First-principles data

HSE06 run on CoCu2Ni3(110) surface in P4mm, 3.5 Å thick film (remark: doubtful) finished: degree of spin polarisation around E_F = -5.64 %
r2SCAN run on HfTa4Si3 in I4/mcm, (101) surface, 11.3 Å film finished: mean density of states in a window of roughly ±0.2 eV centred on E_F = 0.585 states/eV per atom
r2SCAN run on BaHfNbO6Pb in F-43m finished: formation energy per atom = -3.0 eV per atom
LDA run on Mg3Si2(100) surface in P43212, 5.2 Å thick film (remark: doubtful: it includes the strain energy of another functional's geometry) finished: surface formation energy = 0.8 J/m²
revTPSS run on CV2 in P-3m1, Sn-on-vanadium substitution, with 16.7% tin (remark: doubtful: the average over energy may be far from the value at the Fermi level itself, and can even change the other way) finished: mean density of states in a window of roughly ±0.4 eV centred on E_F = 0.553 states/eV per atom
OFR2 run on BrNaO2S in P21/m finished: electron effective mass m* = 0.76 m_e
r2SCAN run on AgAl4IrSc2 in Pm finished: lattice parameter along the a axis = 4.196 Å, unit-cell edge length b = 6.807 Å, unit-cell edge length c = 5.337 Å, mass density = 5.897 g/cm^3, nearest-neighbor distance averaged over all atoms = 2.602 Å, mean Ag–neighbor distance (9 nearest neighbors) = 2.708 Å
HSE06 run on Cd5S5SeZn in P2 finished: cell volume per atom = 25 Å³ per atom